DFT results

Interstitial N in alpha-Al2O3 (R-3c) was studied in HSE (remark: a lower state may be missing; a further charge may be stable; this method missed its lab check), where its highest thermodynamically stable charge state equals 3 e.
Within HSE06-D3(BJ)//r²SCAN+rVV10 with a ωB97M-V cluster correction, the etch step H(g) → H (on the site's own Si), with the surface's Ge-Si parted (the first reaction of H• near the Si-Ge dimer bond of (*Ge)(*GeH)(*Si)SiH) on Si0.5Ge0.5(100)-(2×1), with one H on each dimer atom (at a site where one Si atom starts bonded to H at 1.49, Si at 2.36, Ge at 2.40, Ge at 2.45 Å, 1.22 nm² cell) (remark: not checked against measurements; one random arrangement of the alloy) is found to have a product energy with respect to the separated reactants of -1.12 eV.
Within optB88-vdW//rev-vdW-DF2, the bond scission of adsorbed COOH that gives CO2* and H* on molybdenum (110) (remark: the same calculation in rev-vdW-DF2 missed its lab check) is found to have a barrier height from the adsorbed reactant to the transition state of 0.73 eV.
Within a mean-field microkinetic model on RPBE//rev-vdW-DF2 (worse than guessing on published processes), thermal ALD of CoSi2 on Si-terminated CoSi2(111) from Co(EtCp)2, then SiHCl3, then H2 (doses: 10 Pa for 2 s then 100 Pa for 10 s then 100 Pa for 10 s, with 5 s purges) (remark: this model missed its lab check; growth from the precursor alone may be false; the model has no sink for the precursor's carbon, so any that stays limits growth; some by-products' volatility is assumed; no growth of CoSi2; that may be false, as this functional puts deposition too far uphill) is found to have a net Co GPC at 100 °C of 0.00 atoms/nm², a net Si GPC at 100 °C of 0.00 atoms/nm², a net Co GPC at 200 °C of 0.00 atoms/nm², a net Si GPC at 200 °C of 0.00 atoms/nm², a net Co GPC at 300 °C of 0.00 atoms/nm² and a net Si GPC at 300 °C of 0.00 atoms/nm².
the gas-phase dissociative electron attachment e⁻ + SnH3(iPr) → SnH3 + iPr⁻ was studied in PBE0-D3(BJ)//ωB97X-D3(BJ) (remark: not checked against measurements), where its 0 K thermochemical limit for the reaction equals 2.85 eV.
Within ωB97M-V//ωB97X-D3(BJ), the silylation channel of the gas-phase TiF4 + Si2Cl6 reaction leading to Ti(SiCl3)F3 + SiCl3F is found to have an Eckart tunneling coefficient of the highest-lying transition state at 100 °C of 1, an Eckart tunneling coefficient of the highest-lying transition state at 200 °C of 1, an Eckart tunneling coefficient of the highest-lying transition state at 300 °C of 1 and an Eckart tunneling coefficient of the highest-lying transition state at 400 °C of 1.
rock-salt SnP (Fm-3m) ((111) top surface, current in that plane and perpendicular to [10-1], single crystal with fully diffuse surfaces) was studied in r²SCAN + a Boltzmann size-effect model (remark: not checked against measurements; its bulk resistivity comes from a calculation that missed its lab check), where its resistivity at 295 K for a film thickness of 5 nm equals 21.1 μΩ·cm, its resistivity at 295 K for a film thickness of 10 nm equals 15.0 μΩ·cm and its resistivity at 295 K for a film thickness of 20 nm equals 11.8 μΩ·cm.
Within PBE0-D3(BJ)//ωB97X-D3(BJ), the gas-phase dissociative electron attachment e⁻ + HCOOH → HOCO⁻ + H (parent molecule: formic acid) (remark: not checked against measurements) is found to have a 0 K thermochemical limit for the reaction of 2.83 eV.
Within scalar-relativistic r²SCAN, an isolated pair of neutral B and Ne atoms (lowest electronic state found, the interaction energy over the bare nuclei's repulsion) (remark: not checked against measurements) is found to have a screening function at r = 0.05 Å of 0.720, a screening function at r = 0.07 Å of 0.646, a screening function at r = 0.1 Å of 0.554, a screening function at r = 0.125 Å of 0.489, a screening function at r = 0.15 Å of 0.431 and a screening function at r = 0.2 Å of 0.340.
the gas-phase formation of Ti(OOH)Cl3 and HCl from TiCl4 and H2O2 by protonolysis was studied in ωB97M-V//ωB97X-D3(BJ), where its Eckart tunneling coefficient of the highest-lying transition state at 100 °C equals 1.5, its Eckart tunneling coefficient of the highest-lying transition state at 200 °C equals 1.3, its Eckart tunneling coefficient of the highest-lying transition state at 300 °C equals 1.2 and its Eckart tunneling coefficient of the highest-lying transition state at 400 °C equals 1.1.
Within DD-PBE0 on r²SCAN geometries, interstitial Tl in a-SiN:H with 20 at.% H (charge +1, Fermi level at mid-gap, mean over cells' lowest sites) (remark: not checked against measurements; the glass is a bond-switching model; the guest binds to a flaw of the glass in some cells) is found to have a solution energy relative to a free thallium atom of -1.00 eV.
Within harmonic transition-state theory on r²SCAN+rVV10//rev-vdW-DF2, the reaction BH2Cl* → BH2* + Cl* on Ru(0001) (remark: the same calculation in rev-vdW-DF2 missed its lab check on barriers) is found to have a lg(k_fwd/s⁻¹) at 200 °C of 9.9, a lg(k_fwd/s⁻¹) at 300 °C of 10.4, a lg(k_fwd/s⁻¹) at 400 °C of 10.8, a log10 of the reverse rate coefficient in s⁻¹ per surface site at 300 °C, for unit coverages of the reacting species of 5.6 and a base-10 logarithm of the reactive sticking coefficient at 300 °C of 0.0.
The reaction Ru(dmbd)(CO)2* + H2 → Ru(dmbd)(CO)2(H2) (which leaves the surface) on β-Si3N4(0001) with 6.0 OH and 6.0 NH per nm², carrying the product of Ru(dmbd)(CO)3 → Ru(dmbd)(CO)2* + CO (1.50 nm² cell) was studied in HSE06-D3(BJ)//r²SCAN+rVV10 (remark: not checked against measurements; the slab has a lower form), where its final-state energy with products adsorbed, relative to reactants at infinite separation equals -0.31 eV, its overall energy change of reaction from isolated reactants to isolated products equals 0.28 eV and its gaseous product desorption energy equals 0.60 eV.
An In atom (neighbours O at 2.14, 2.15, 2.20, 2.25 and 2.26 Å; H at 1.78 Å; nearest metal Zn at 3.00 Å; 1.78 Å from the defect) at interstitial H (charge -1; as H on metal; nearest metals In at 1.8 Å, Ga at 2.2 Å, Zn at 2.3 Å, In at 3.1 Å and In at 3.3 Å) in amorphous indium gallium zinc oxide with an atomic ratio of In:Ga:Zn = 3:1:2 was studied in r²SCAN (remark: not checked against measurements; a learned potential made the glass; usually not the lowest form at this charge; without the cell's charged background, about 0.2 eV higher per unit of positive charge; with the core hole its sign may differ), where its initial-state ΔBE(In 1s) vs. the In mean in the defect-free film equals -0.34 eV and its In 1s binding energy shift in the initial-state approximation, relative to the same atom without the defect equals -0.49 eV.
Within PBE0-D3(BJ), the gas-phase reaction FeCp2 + H2O → FeCp(OH) + CpH (remark: not checked against measurements) is found to have an enthalpy change of the reaction at 298 K of 101.3 kJ mol⁻¹ and an entropy of reaction at 298 K and 1 bar of 97 J/(mol K).
Within r²SCAN-D4//PBE0-D3(BJ), the gas-phase reaction [GaCl2(NMe2)]2 → 2 GaCl2(NMe2) (remark: not checked against measurements) is found to have a dissociation enthalpy (T = 298 K) of 233.5 kJ mol⁻¹.
An O atom (bonded to 2 In, 1 Ga and 1 Zn at 1.84 to 2.27 Å) in amorphous In-Ga-Zn oxide (In:Ga:Zn = 5:1:6) (defect-free, quenched sample 3) was studied in LAK on r²SCAN geometries (remark: such values missed their lab check; a learned potential made the glass), where its ¹⁷O C_Q equals 2.39 MHz.
The ligand transfer F* + NbCl5 → Cl* + NbFCl4, which hands Cl to a top Zn atom (originally bonded to 4 F and 1 O) on fluorinated w-ZnO(10-10) (11.9 F/nm²) (1.34 nm² cell) was studied in HSE06-D3(BJ)//r²SCAN+rVV10 (remark: r2SCAN+rVV10 missed its lab check on barriers; a higher saddle may lie on the way; a lower path may exist; much of the barrier may be the way back from a partly reacted state; the surface is metastable, as it has a lower form), where its E_TS relative to the separated reactants equals -1.46 eV, its reverse barrier height referenced to the adsorbed products equals 0.41 eV and its E_a,overall (largest rise from any state to a later one, incl. desorption) equals 1.08 eV.
cleavage of chlorine from surface-bound MoOCl2, with MoOCl and Cl both staying adsorbed, on Mo5Si3(110) terminated by silicon was studied in rev-vdW-DF2 (remark: this method missed its lab check; the barrier may be too low, as DFT didn't follow the whole path; the saddle is mainly another motion than the bond's breaking), where its barrier height from the adsorbed reactant to the transition state equals 0.85 eV.
Within LAK on r²SCAN geometries, an O atom (bonded to 2 Ga and 1 Zn; 3.82 Å from the defect) at an O vacancy holding one H (charge -1; as H on metal; the missing O was bonded to 1 In and 3 Zn; nearest metals Ga at 1.5 Å, In at 1.8 Å, Zn at 2.5 Å, Zn at 2.6 Å and Zn at 3.3 Å) in amorphous indium gallium zinc oxide with an atomic ratio of In:Ga:Zn = 1:1:4 (remark: such values missed their lab check; a learned potential made the glass; metals trap two of the electrons, and in HSE06 such forms are almost never as stable as charge +1) is found to have a ¹⁷O C_Q of 4.95 MHz.
Antimony substituting for boron (Sb_{B}) in c-BN (charge +2, no free-carrier scattering, 1e20 defects/cm³) was studied in HSE06 (partly with r²SCAN force constants) + T-matrix and Boltzmann transport (remark: the same calculation in r2SCAN missed its lab check on dopants that give free carriers; from a small supercell, whose images affect the defect strongly), where its mean phonon-defect scattering rate at 3 THz (mass perturbation only) equals 2.6 ns⁻¹, its mean phonon-defect scattering rate at 4 THz (mass perturbation only) equals 13 ns⁻¹, its mean phonon-defect scattering rate at 6 THz (mass perturbation only) equals 560 ns⁻¹, its mean phonon-defect scattering rate at 8 THz (mass perturbation only) equals 280 ns⁻¹, its mean phonon-defect scattering rate at 12 THz (mass perturbation only) equals 69 ns⁻¹ and its mean phonon-defect scattering rate at 16 THz (mass perturbation only) equals 58 ns⁻¹.
gaseous Mo(CO)2(NO)⁻ (singlet, anion of: dicarbonyl(nitrosyl)molybdenum) was studied in ωB97X-D3(BJ), where its Mo–C distance (center to ligand) equals 1.918 angstrom, its r(Mo-N) equals 1.784 angstrom, its angle between two Mo–C bonds equals 75 degrees, its minimum bond angle θ(C–Mo–N) equals 105 degrees and its max. bond angle C-Mo-N equals 106 degrees.
Within r²SCAN with a full core hole, an O atom (neighbours Zn at 1.96 Å (which has 4 O), In at 2.10 Å (6 O), In at 2.11 Å (6 O), Zn at 2.25 Å (5 O)) in am-InGaZnO4 (defect-free, quenched sample 8, 1 eV broadening, energy scale calibrated to ZnO's measured peak) (remark: not checked against measurements; a learned potential made the glass) is found to have a cross section at the 1st of 4 maxima in the O K-edge NEXAFS spectrum of 0.97 Mb, an O K-edge XAS peak cross-section (peak 2 of 4) of 0.71 Mb, an O K-edge XANES intensity at the top of peak 3 of 4 (as a cross section) of 0.64 Mb and an O K-edge XAS peak cross-section (peak 4 of 4) of 0.45 Mb.
Within r²SCAN with a full core hole, an O atom (neighbours Ga at 1.87 Å (which has 5 O), In at 2.09 Å (4 O), In at 2.19 Å (5 O); 1.52 Å from the defect) at an O vacancy (charge +2; the missing O was bonded to 2 In, 1 Ga and 1 Zn; nearest metals In at 2.1 Å, Zn at 2.4 Å, Ga at 2.4 Å, In at 2.7 Å and In at 3.5 Å) in amorphous In-Ga-Zn oxide (In:Ga:Zn = 2:1:1) (remark: such values missed their lab check; a learned potential made the glass; the structure isn't a minimum in HSE06) is found to have an O K-edge onset energy relative to that of the same atom in the defect-free cell of -0.10 eV and an O K-edge absorption centroid shift relative to the same atom without the defect of -0.13 eV.
Within HSE06 on r²SCAN geometries, an O atom (bonded to 4 In; 3.86 Å from the defect) at interstitial H (charge -1; as a hydroxyl; nearest metals In at 2.6 Å, In at 2.6 Å, In at 2.8 Å, In at 2.9 Å and In at 3.0 Å) in am-In2O3 (remark: such values missed their lab check; a learned potential made the glass; it may ionize in a larger cell; metals trap two of the electrons, and in HSE06 such forms are almost never as stable as charge +1; includes a lasting rearrangement of the glass; the sign means little, as η is near 1) is found to have a ¹⁷O C_Q of 2.10 MHz.
the gas-phase reaction Zr(MeCp)(OiPr)3 → Zr(MeCp)H(OiPr)2 + Me2CO was studied in transition-state theory on r²SCAN-D4//ωB97M-V (remark: not checked against measurements; the saddle lies below the separated products), where its log10(k∞/s⁻¹) at 200 °C equals -8.4, its log10(k∞/s⁻¹) at 300 °C equals -4.8 and its log10(k∞/s⁻¹) at 400 °C equals -2.2.
the gas-phase dissociative ionization e⁻ + BMe2(PH3) → BMe(PH3) + CH3⁺ + 2 e⁻ was studied in B2GP-PLYP-D3(BJ)//ωB97X-D3(BJ) (remark: not checked against measurements; a ground state's spin is unsure), where its 0 K thermochemical limit for the reaction equals 13.65 eV.
Within ωB97M-V without VV10//ωB97X-D3(BJ), gaseous MoCp2Br (name: bromobis(cyclopentadienyl)molybdenum) (remark: not checked against measurements) is found to have a mean static electronic polarizability volume α′ of 23.6 Å³.
ZnEt2 adsorbed on bare MgO(100) (coverage 0.71 per nm², intact) was studied in r²SCAN+rVV10, where its sum of the net atomic Bader charges over the adsorbate equals -0.16 e and its vacuum-level change caused by the adsorbate equals 0.35 eV.
an isolated F⁰–Rh⁰ atom pair (lowest electronic state found, spin-unrestricted) was studied in scalar-relativistic r²SCAN, where its S² expectation value at an internuclear distance of 0.5 Å equals 2.10, its S² expectation value at an internuclear distance of 0.6 Å equals 2.08, its S² expectation value at an internuclear distance of 0.7 Å equals 2.05, its S² expectation value at an internuclear distance of 0.8 Å equals 2.01, its S² expectation value at an internuclear distance of 0.9 Å equals 2.00 and its S² expectation value at an internuclear distance of 1 Å equals 2.01.
gaseous Ta(SH) (name: (sulfanyl)tantalum) was studied in B2GP-PLYP-D3(BJ)//ωB97X-D3(BJ) (remark: not checked against measurements; a ground state's spin is unsure; spin-contaminated), where its vertical ionization energy equals 7.12 eV, its ionization energy (adiabatic) equals 7.10 eV, its EA_vert equals 0.81 eV and its EA (adiabatic) equals 0.91 eV.
Within r²SCAN on r²SCAN+rVV10 geometries, a Hf atom (bonded to 4 F, and to 2 O of the surface) of intact adsorbed HfF4 on hydroxylated monoclinic HfO2(-111), with 2.3 terminal OH and 2.3 bridging OH per nm² (coverage 0.76 per nm²) is found to have a ground-state q_Bader(Hf) of 2.74 e, an atoms-in-molecules (AIM) charge on Hf with the core vacancy present and its charge counted of 2.97 e and a Bader electrons gained by the adsorbate upon core-hole creation (overestimates the charge transfer) of 0.36.